LDA+U+SOC run on cupric oxide (P4₂/mmc), As atom occupying a Cu lattice site, 1 in every 16 substituted finished: density of states within about 0.4 eV of the Fermi level = 0.537 states/eV per atom
LDA run on BeZnS2 (Pmc21), (010) surface, 6.3 Å film (remark: doubtful: it includes the strain energy of another functional's geometry) finished: surface energy = 0.7 J/m2
HSE06 run on ZnBi2O4 (C2/m), (010) surface, 3.4 Å film finished: computed band gap = 3.3 eV
EAM (force field) run on Fe₄Pd₃Pt₂ (Imm2) finished: shear modulus (Hill average) = 60.81 GPa, Young's modulus (Hill average) = 165.1 GPa, highest zone-centre vibration of the computed cell = 263.3 cm⁻¹, energy of mixing from Fe4Pd5 and Fe4Pt5 in the I4/mmm structure = 30.54 meV/atom, Poisson's ratio (Hill average) = 0.357, longitudinal speed of sound in a polycrystal = 4.577 km/s